formula & symmetry & case & method & result & lab value \\
\hline
gunningite (H2ZnSO5) & - & neutral Zn vacancy defect, 36-atom cell & N12-SX & calculated widest gap in the density of states around EF 5.993 eV; calculated HOMO-LUMO gap 0.000 eV; total spin moment ms of the cell 2 μ_B; maximum spin magnetic moment on a single atom 0.335 μ_B & - \\
BeCdSe2 & I-42d & (110) surface, 8.0 Å film & DFT-r2SCAN & calculated band gap Eg 2.70 eV & - \\
ordered Sr0.5Ca1.5Zn (110) & P4mm, tetragonal & 7.9 Å film & DFT-PBEsol & surface energy 0.59 J/m2 & - \\
orthorhombic mercury monoxide & - & - & M08-HX & calculated widest gap in the density of states around EF 5.203 eV; calculated HOMO-LUMO gap 5.203 eV & band gap 2.19 eV (photoconductivity) \\
ordered BaMg2In1.5Ga0.5 & P-4m2, tetragonal & neutral Mg vacancy defect (site 2 of 3), 30-atom cell, from the pure elements & DFT-r2SCAN & formation enthalpy 1.43 eV & - \\
BaSn2Ge & I-42m, tetragonal & - & HSEsol & atomic volume 28.2 A^3/atom & - \\
Ti4Mo3 (001) & C2/m, monoclinic & 10.4 Å film & r²SCAN+SOC & density of states N(E) averaged over approximately EF ± 0.2 eV 1.087 states/eV per atom & - \\
ordered Ga0.8Al0.2P0.2Sb0.8 (11-20) & R3m, rhombohedral & 4.2 Å film & DFT (LDA) & ionization potential 5.20 eV & - \\
gadolinium orthoniobate (GdNbO4) & C2/c, monoclinic & F replacing O (3-fold site), 1 in 16 & SevenNet-l3i5 (machine-learned potential) & ΔE_sub 0.15 eV & - \\
Co6HfZr2Si6 & Fmmm, orthorhombic & - & r²SCAN+rVV10 & formation energy per atom -0.76 eV per atom & - \\
YNi4Sn6 (001) & I-42m, tetragonal & 4.6 Å film & DFT-HSE06 & density of states N(E) averaged over approximately EF ± 0.2 eV 0.445 states/eV per atom & - \\
TaCuZn2 & Cmmm, orthorhombic & - & DFT-HSE06 & density of states N(E) averaged over approximately EF ± 0.4 eV 0.309 states/eV per atom & - \\